With PW6B95-D3(BJ)//ωB97X-D3(BJ), we obtain for the reactant complex of the gas-phase protolysis Hf(CH3O)2(OH)2 + H2O → Hf(CH3O)(OH)3 + CH3OH (singlet) (remark: not checked against measurements) a relative enthalpy at 298 K (vs. separated reactants) of -44.8 kJ mol⁻¹. With ωB97M-V//ωB97X-D3(BJ), we obtain for an intermediate of the gas-phase ligand exchange Mo(CH2CHCH2)Cp(CO)2 + Al(CH3)3 → Mo(CH3)Cp(CO)2 + Al(CH2CHCH2)(CH3)2 (singlet, with both the old and the new bonds) (remark: not checked against measurements) a relative enthalpy at 298 K (vs. separated reactants) of 58.7 kJ mol⁻¹. Calculations on the pre-reaction complex of the gas-phase ligand exchange NiCl2 + SiH(CH3)3 → NiHCl + SiCl(CH3)3 (triplet) with r2SCAN-D4//ωB97X-D3(BJ) (remark: not checked against measurements) yield a relative enthalpy at 298 K (vs. separated reactants) of -65.4 kJ mol⁻¹. With PBE0-D3(BJ)//ωB97X-D3(BJ), we obtain for an intermediate in the gas-phase ligand metathesis MoI4 + Zn(C2H5)2 → Mo(C2H5)I3 + Zn(C2H5)I (triplet, with both the old and the new bonds, off the path) (remark: not checked against measurements) a relative enthalpy at 298 K (vs. separated reactants) of -38.8 kJ mol⁻¹. With PBE0-D3(BJ)//ωB97X-D3(BJ), we obtain for the product complex of the gas-phase protolysis Rh(MeCp)(chd) + HI → Rh(chd)I + MeCpH (singlet; MeCpH: 1-methylcyclopentadiene, chd: 1,3-cyclohexadiene) (remark: not checked against measurements) a relative enthalpy at 298 K (vs. separated reactants) of -54.0 kJ mol⁻¹. Calculations on the reactant complex of the gas-phase abstraction Sc(N(CH3)2)3 + CH3 → Sc(CH3NCH2)(N(CH3)2)2 + CH4 (doublet) with ωB97M-V//ωB97X-D3(BJ) (remark: not checked against measurements) yield a relative enthalpy at 298 K (vs. separated reactants) of -64.2 kJ mol⁻¹. Calculations on the product complex of the gas-phase ligand exchange Ir(Me-amd)(CO)2 + SiH2Cl2 → IrCl(CO)2 + SiH2ClN(C(CH3)(NCH3))(CH3) (singlet; Me-amd: N,N'-dimethylacetamidinate) with r2SCAN-D4//ωB97X-D3(BJ) (remark: not checked against measurements) yield a relative enthalpy at 298 K (vs. separated reactants) of -73.3 kJ mol⁻¹. Calculations on an intermediate in the insertion reaction AlF3 + GeH2 → Al(GeH2F)F2 in the gas phase (singlet, with both the old and the new bonds) with PBE0-D3(BJ)//ωB97X-D3(BJ) (remark: not checked against measurements) yield a relative enthalpy at 298 K (vs. separated reactants) of -119.5 kJ mol⁻¹. With PBE0-D3(BJ)//ωB97X-D3(BJ), we obtain for an intermediate of the gas-phase ligand exchange Ir(cod)Cp + AlCl3 → Ir(cod)Cl + AlCpCl2 (singlet, with both the old and the new bonds; cod: 1,5-cyclooctadiene) (remark: not checked against measurements) a relative enthalpy at 298 K (vs. separated reactants) of -33.2 kJ mol⁻¹. With PBE0-D3(BJ)//ωB97X-D3(BJ), we obtain for the pre-reaction complex of the gas-phase ligand exchange TiH2Br2 + AlH3 → TiH3Br + AlH2Br (singlet) (remark: not checked against measurements) a relative enthalpy at 298 K (vs. separated reactants) of -169.7 kJ mol⁻¹. With ωB97M-V//ωB97X-D3(BJ), we obtain for the product complex of the gas-phase protolysis Cu(P(CH3)3)Cp + HI → Cu(P(CH3)3)I + CpH (singlet) (remark: not checked against measurements) a relative enthalpy at 298 K (vs. separated reactants) of -122.4 kJ mol⁻¹. With ωB97M-V//ωB97X-D3(BJ), we obtain for the pre-reaction complex of the gas-phase ligand exchange Sn(CH3)3Cl + Al(CH3)3 → Sn(CH3)4 + Al(CH3)2Cl (singlet) (remark: not checked against measurements) a relative enthalpy at 298 K (vs. separated reactants) of -49.1 kJ mol⁻¹. Calculations on the product complex of the gas-phase ligand exchange Ru(CH2CHCH2)2(cod) + Si2H6 → RuH(CH2CHCH2)(cod) + CH2CHCH2SiH2SiH3 (singlet; cod: 1,5-cyclooctadiene) with PBE0-D3(BJ)//ωB97X-D3(BJ) (remark: not checked against measurements) yield a relative enthalpy at 298 K (vs. separated reactants) of -40.0 kJ mol⁻¹. Calculations on the product complex of the gas-phase ligand exchange Nb(CH3)F4 + Al(CH3)3 → Nb(CH3)2F3 + Al(CH3)2F (singlet) with PBE0-D3(BJ)//ωB97X-D3(BJ) (remark: not checked against measurements) yield a relative enthalpy at 298 K (vs. separated reactants) of -130.8 kJ mol⁻¹. With r2SCAN-D4//ωB97X-D3(BJ), we obtain for the reactant complex of the gas-phase ligand exchange Ru(MeCp)2 + Al(CH3)3 → Ru(MeCp)(CH3) + Al(MeCp)(CH3)2 (singlet) (remark: not checked against measurements) a relative enthalpy at 298 K (vs. separated reactants) of -22.7 kJ mol⁻¹. Calculations on the prereaction complex for the insertion SiH(CH3)3(g) + GeH2(g) → CH3GeH2SiH(CH3)CH3(g) (singlet) with r2SCAN-D4//ωB97X-D3(BJ) (remark: not checked against measurements) yield a relative enthalpy at 298 K (vs. separated reactants) of -70.1 kJ mol⁻¹. Calculations on the reactant complex of the gas-phase ligand exchange Ru(acac)2(CO)2 + BH3 → RuH(acac)(CO)2 + BH2OC(CH3)(CHC(CH3)(O)) (singlet; acac: acetylacetonate) with ωB97M-V//ωB97X-D3(BJ) (remark: not checked against measurements) yield a relative enthalpy at 298 K (vs. separated reactants) of -73.3 kJ mol⁻¹. Calculations on the product complex of the gas-phase ligand exchange Ni(Me-amd)2 + SiH2Cl2 → Ni(Me-amd)Cl + SiH2ClN(C(CH3)(NCH3))(CH3) (singlet; Me-amd: N,N'-dimethylacetamidinate) with r2SCAN-D4//ωB97X-D3(BJ) (remark: not checked against measurements; spin-contaminated) yield a relative enthalpy at 298 K (vs. separated reactants) of -93.7 kJ mol⁻¹. Calculations on an intermediate of the gas-phase protolysis PtCl2(CO)2 + CH3C(O)OH → Pt(CH3C(O)O)Cl(CO)2 + HCl (singlet, whose only reacting bonds are the old H-O and the new Pt-O) with PW6B95-D3(BJ)//ωB97X-D3(BJ) (remark: not checked against measurements) yield a relative enthalpy at 298 K (vs. separated reactants) of 29.5 kJ mol⁻¹. With PBE0-D3(BJ)//ωB97X-D3(BJ), we obtain for an intermediate of the gas-phase ligand exchange MoF5 + AlI3 → MoF4I + AlFI2 (doublet, with both the old and the new bonds) (remark: not checked against measurements) a relative enthalpy at 298 K (vs. separated reactants) of -134.3 kJ mol⁻¹. Calculations on the reactant complex of the gas-phase protolysis SiBr2(NH2)2 + NH3 → SiBr(NH2)3 + HBr (singlet) with PW6B95-D3(BJ)//ωB97X-D3(BJ) (remark: not checked against measurements) yield a relative enthalpy at 298 K (vs. separated reactants) of -23.6 kJ mol⁻¹. With PBE0-D3(BJ)//ωB97X-D3(BJ), we obtain for the pre-reaction complex for the gas-phase abstraction reaction HfI4 + GeH3 → HfI3 + GeH3I (doublet) (remark: not checked against measurements; strong spin-orbit coupling is left out) a relative enthalpy at 298 K (vs. separated reactants) of -39.7 kJ mol⁻¹. With PW6B95-D3(BJ)//ωB97X-D3(BJ), we obtain for the pre-reaction complex of the gas-phase ligand exchange MoCl5 + Al(C2H5)3 → Mo(C2H5)Cl4 + Al(C2H5)2Cl (doublet) (remark: not checked against measurements) a relative enthalpy at 298 K (vs. separated reactants) of -45.9 kJ mol⁻¹. Calculations on the post-reaction complex for the gas-phase ligand metathesis IrCl3 + SiH(CH3)3 → IrHCl2 + SiCl(CH3)3 (triplet) with r2SCAN-D4//ωB97X-D3(BJ) (remark: not checked against measurements; strong spin-orbit coupling is left out) yield a relative enthalpy at 298 K (vs. separated reactants) of -157.7 kJ mol⁻¹.